formula; space group; case; functional; result
intermetallic HoIrSn; P6̄2m, no. 189; 193Ir nuclear gamma resonance (NGR) spectrum; r²SCAN; mean IS (vs. metallic Ir) 0.69 mm/s
C20H8Br2O2; P21/c; -; r²SCAN + SOC; "valence-band spin splitting 0.00 meV; linear-in-k valence-band spin-splitting parameter 0.00 eV Å; conduction band spin-splitting energy 0.00 meV; k-linear conduction-band spin-splitting coefficient 0.00 eV Å"
Ta2AlC MAX phase; P63/mmc; -; r²SCAN; "L* 72; a* coordinate in CIELAB color space 3; yellowness (b*) 4; CIELAB chroma 5"
LiMgWF₆ (lithium magnesium tungsten fluoride); P3̄1c, no. 163; -; HSE06; calculated minimum direct energy gap 3.89 eV
Zr₅C₃N₂; R3̄m, no. 166; -; r²SCAN; "ħω_p 5.57 eV; square root of the mean-square Fermi velocity 8.65 ×10⁵ m/s; ρ0 × λ 14.0 ×10⁻¹⁶ Ω m²; lowest Drude plasma frequency 4.52 eV; maximum plasma frequency 6.03 eV; best-axis ρλ 11.9 ×10⁻¹⁶ Ω m²"
Ba₆PtAs₂N; P2₁/c, no. 14; -; HSE06; calculated minimum direct energy gap 0.06 eV
ordered Ba₀.₇₅Sr₀.₂₅Cl₂; I4/mmm, no. 139; -; HSE06; "calculated minimum direct energy gap 6.61 eV; calculated energy gap including spin-orbit interaction 6.62 eV"
RbLuGeSe₃; P2₁/m, no. 11; -; r²SCAN+rVV10; me* 0.41 m_0